First-principles data

Task: estimate the r2SCAN+rVV10 result for H2O on the (101) surface of α-cristobalite SiO2 carrying 4.9 NH2 groups per nm² (molecular adsorbate, areal density 0.61 nm⁻²) (remark: not checked against measurements; the surface is metastable, as it has a lower form).
Answer: E_ad (negative values indicate attraction to the surface) -0.57 eV

Task: estimate the optB88-vdW//rev-vdW-DF2 result for adsorbed MoBr4 on Mo(110) (remark: the same calculation in rev-vdW-DF2 missed its lab check; some starts fell apart, so it may be short-lived).
Answer: adsorption energy, with more negative values meaning stronger binding -6.23 eV and energy of formation from Mo(s), HBr(g) and H2(g) -7.40 eV

Q: What does optB88-vdW//rev-vdW-DF2 give for the ruthenium acetylacetonate complex Ru(acac)3 adsorbed on Ru(10-15) (acac: acetylacetonate) (remark: the same calculation in rev-vdW-DF2 missed its lab check)?
A: The adsorption energy, with more negative values meaning stronger binding is -5.63 eV and the E_form using solid Ru and CH4, H2O and H2 gases as references is 10.79 eV.

Task: estimate the r2SCAN+rVV10 result for pyridine adsorbed on Si(100)-(2×1), with one NH2 and one H on each dimer, and every NH2 on the same side of the row (molecular adsorbate, areal density 0.85 nm⁻²) (remark: not checked against measurements).
Answer: E_ad (negative values indicate attraction to the surface) -0.49 eV